First-principles data

potassium mercury oxide K2HgO2 (I4/mmm); HSE06; magnetic moment per atom: 0.0 Bohr magnetons per atom
Eu2OBr2 (Ibam); PBE; magnetic moment per atom: 2.8 Bohr magnetons per atom
Heusler Rh2MnAl; r2SCAN; magnetic moment per atom: 0.0 Bohr magnetons per atom
Ba12Cr9Sb3O34 (R3); r2SCAN+U (remark: the magnetic order is undecided); magnetic moment per atom: 0.1 Bohr magnetons per atom
manganese platinum oxide Mn2Pt5O12 (P-1); r2SCAN+U+rVV10; magnetic moment per atom: 0.0 Bohr magnetons per atom
manganese titanium iodide MnTi2I6 (P-3m1); r2SCAN+U+rVV10; magnetic moment per atom: 0.0 Bohr magnetons per atom
LiCuGa2O4 (Pc); r2SCANh; magnetic moment per atom: 0.0 Bohr magnetons per atom
MgGaBO4 (I-4); r2SCAN; magnetic moment per atom: 0.0 Bohr magnetons per atom
rubidium lithium copper telluride Rb2LiCuTe2 (P-4m2); PBE; magnetic moment per atom: 0.0 Bohr magnetons per atom
barium magnesium nitride BaMg2N2 (P-3m1); PBE; magnetic moment per atom: 0.0 Bohr magnetons per atom
calcium iridium oxide Ca3IrO6 (P2_1/c); r2SCAN; magnetic moment per atom: 0.0 Bohr magnetons per atom
Si(NH3)H4 (Cm); r2SCAN+rVV10; magnetic moment per atom: 0.0 Bohr magnetons per atom
rubidium osmium chloride RbOsCl6 (F-43m); r2SCAN+rVV10; magnetic moment per atom: 0.0 Bohr magnetons per atom
LiCo2AsO6 (C2/m); r2SCAN; magnetic moment per atom: 0.0 Bohr magnetons per atom
lithium bismuth sulfide LiBiS2 (Fd-3m); PBE; magnetic moment per atom: 0.0 Bohr magnetons per atom
RbFeSe2 (C2/c); r2SCAN+rVV10; magnetic moment per atom: 0.0 Bohr magnetons per atom
Li2Zn(CO3)2 (P-1); r2SCAN+rVV10; magnetic moment per atom: 0.0 Bohr magnetons per atom
scandium oxide Sc2O3 (R-3c); PBE; magnetic moment per atom: 0.0 Bohr magnetons per atom
K2WO4 (P-3m1); r2SCAN; magnetic moment per atom: 0.0 Bohr magnetons per atom
Tl2ZnGeTe4 (I-42m); r2SCAN+rVV10; magnetic moment per atom: 0.0 Bohr magnetons per atom
niobium tungsten carbide NbWC2 (Pnma); PBE; magnetic moment per atom: 0.0 Bohr magnetons per atom
EuBr2 (Fm-3m); r2SCAN+rVV10; magnetic moment per atom: 2.3 Bohr magnetons per atom
lutetium manganese iron oxide Lu2MnFeO6 (P2_1/c); r2SCAN+U (remark: the magnetic order is undecided); magnetic moment per atom: 0.4 Bohr magnetons per atom
Pb2Bi2O4S (P2/m); rev-vdW-DF2; magnetic moment per atom: 0.0 Bohr magnetons per atom
Ag4GeS4 (P-42_1c); PBE; magnetic moment per atom: 0.0 Bohr magnetons per atom
rubidium magnesium sulfide Rb2MgS2 (Ibam); HSEsol; magnetic moment per atom: 0.0 Bohr magnetons per atom
silver lutetium bismuth sulfide Ag2LuBiS4 (R-3m); r2SCAN+rVV10; magnetic moment per atom: 0.0 Bohr magnetons per atom
strontium mercury fluoride SrHgF2 (R-3m); HSE06; magnetic moment per atom: 0.0 Bohr magnetons per atom
Al2Zr2O5S2 (I4/mmm); PBE; magnetic moment per atom: 0.0 Bohr magnetons per atom
lead tantalum sulfide PbTa2S2 (P-6m2); r2SCAN+rVV10 (remark: the magnetic order is undecided); magnetic moment per atom: 0.2 Bohr magnetons per atom
mercury iron tungsten oxide Hg2FeWO6 (Imm2); r2SCAN+U; magnetic moment per atom: 0.0 Bohr magnetons per atom
lanthanum rhodium ruthenium iodide La2RhRuI2 (P-3m1); vdW-DF-cx (remark: the magnetic order is undecided); magnetic moment per atom: 0.1 Bohr magnetons per atom